At the r2SCAN meta-GGA level, the (010) surface of Y6SbTe3S2 (C2/m) (6.2 Å film) shows an average distance from each atom to its closest neighbor of 2.884 angstrom, a height difference between the highest and lowest nuclei in the film of 4.637 angstrom and a shortest nearest-neighbor distance of 2.787 angstrom.

At the DFT (PBEsol) level, the Ti-Mn-In compound Ti3Mn5In (No. 44) (remark: doubtful: the cell and its end members may not have kept one structure) shows a Ti8In–Mn8In mixing energy (I4/mmm endmembers as reference) of -139.6 meV per atom.

According to r2SCAN meta-GGA, Ir8SiO15 (No. 1) (far pair) has a density of electronic states g(E) within roughly 0.4 eV on either side of the Fermi level of 0.567 states/eV per atom.

At the MS0 level, the point defect O_F (6-fold site) in Rb3NiF7 (rubidium nickel fluoride) (No. 127) (1 in 28) (remark: doubtful: differences from other cells or methods may come from unequal k-meshes, smearings or other settings) shows a maximum site-projected spin moment of 0.887 μ_B.

At the PBEsol+SOC level, the Rh-Co-Ni compound Rh8CoNi (No. 10) shows a net magnetization of 0.27 μB/atom.

According to LDA+U, YH6Cu3O6Cl3 (No. 164) (remark: not the ground state) has a maximum site-projected spin moment of 0.684 μ_B.

At the r2SCAN+D3(BJ) level, Cs2MoBr6 (Fm-3m) shows a density of electronic states g(E) within roughly 0.4 eV on either side of the Fermi level of 0.421 states/eV per atom, a spin polarisation near the Fermi level of 99.88 % and a maximum site-projected spin moment of 1.702 μ_B.

According to OFR2, the point defect P_C (site 1 of 2) in ZrTi5C6 (zirconium titanium carbide) (No. 12) (1 in 18) has a density of electronic states g(E) within roughly 0.4 eV on either side of the Fermi level of 0.175 states/eV per atom.